DFT results

At the r2SCAN-D4//ωB97X-D3(BJ) level, the gas-phase dissociative ionization e⁻ + SnMe2I → SnMeI⁺ + CH3 + 2 e⁻ (remark: not checked against measurements) shows a 0 K thermochemical threshold energy of 9.43 eV.

According to PBE0-D3(BJ)//ωB97X-D3(BJ), the gas-phase electron-impact dissociative ionization e + FeH2(CO)2 → FeH(CO)2⁺ + H + 2e (remark: not checked against measurements; a ground state's spin is unsure; a structure keeps a stray imaginary mode) has a 0 K thermochemical threshold energy of 9.91 eV.

At the B2GP-PLYP-D3(BJ)//ωB97X-D3(BJ) level, the gas-phase dissociative ionization e⁻ + ZrCl3(NEt2) → ZrCl3⁺ + NEt2 + 2 e⁻ (remark: not checked against measurements) shows a 0 K thermochemical threshold energy of 11.88 eV.

According to PBE0-D3(BJ)//ωB97X-D3(BJ), the gas-phase dissociative ionization e⁻ + SiMe3I → SiMe3 + I⁺ + 2 e⁻ (remark: not checked against measurements) has a 0 K thermochemical threshold energy of 13.85 eV.

At the ωB97M-V//ωB97X-D3(BJ) level, the gas-phase dissociative electron attachment e⁻ + Nb(NtBu)Cl3 → Nb(NtBu)Cl2 + Cl⁻ (remark: not checked against measurements) shows a 0 K thermochemical threshold energy of 0.93 eV.

According to ωB97M-V//ωB97X-D3(BJ), the gas-phase ion-pair formation e⁻ + HfMe(NMe2) → Hf(NMe2)⁺ + CH3⁻ + e⁻ (remark: not checked against measurements; the spin-orbit correction may lower a closed shell slightly too much) has a 0 K thermochemical threshold energy of 8.87 eV.

At the PBE0-D3(BJ)//ωB97X-D3(BJ) level, the reaction ZnCl2(py)(g) + e⁻ → ZnCl(py)(g) + Cl⁻(g) (py: pyridine) (remark: not checked against measurements) shows a 0 K thermochemical threshold energy of 1.18 eV.

At the r2SCAN-D4//ωB97X-D3(BJ) level, the gas-phase dissociative ionization e⁻ + CHI → CH + I⁺ + 2 e⁻ (remark: a ground state's spin is unsure) shows a 0 K thermochemical threshold energy of 13.22 eV.